Simulation summary

compound  system  theory  remark  indium 3d core-level binding energy minus its mean value in the film without defects [eV]
low-density amorphous InGaZnO₄ (5.24 g/cm³)  In atom (with a share of the trapped electrons; neighbours O at 2.12, 2.27 and 2.35 Å; nearest metal Zn at 3.06 Å; 4.08 Å from the defect) at interstitial H (charge -1; as a hydroxyl; nearest metals Ga at 2.4 Å, Zn at 2.8 Å, In at 2.9 Å, Ga at 3.0 Å and Ga at 3.2 Å)  r2SCAN ΔSCF  not checked against measurements; a learned potential made the glass; it may ionize in a larger cell; metals trap two of the electrons, and in HSE06 such forms are almost never as stable as charge +1; includes a lasting rearrangement of the glass; without the cell's charged background, about 0.2 eV higher per unit of positive charge  -0.93